{"formula": "MgSiN2", "sg": "P3m1", "case": "C_N (3-fold site), 1 in 18", "xc": "PBE+D3", "remark": "doubtful: it includes the strain energy of another functional's geometry", "energy of substitution [eV]": 2.50}
{"formula": "La3YAl4O12", "sg": "Im-3m", "xc": "mBJ", "remark": "doubtful", "CBM effective mass [m_0]": 3.84}
{"formula": "TiNbO4", "sg": "Cmmm", "case": "(100) slab, 13.4 Å film", "xc": "DFT (LDA)", "electronic DOS in a window of about ±0.2 eV centered on the Fermi energy [states/eV per atom]": 0.500}
{"formula": "rhombohedral BiI3", "case": "ultrathin sheet, 3 layers", "xc": "PBE+D3(BJ)", "average nearest-neighbor distance [Å]": 3.092, "thickness d from the bottommost to the topmost atom [Å]": 17.44, "average spacing between neighboring layers [Å]": 6.902}